We ran BLYP on MgAu2AgAl2 (space group P-3m1) and found that its theoretical band gap is 0.00 eV.
We ran r²SCAN on Na_i (q = 0) in Cs2NaAsBr6 (space group #225) (cell size N_atoms = 30) and found that its largest displacement magnitude among host-lattice atoms is 1.133 angstrom.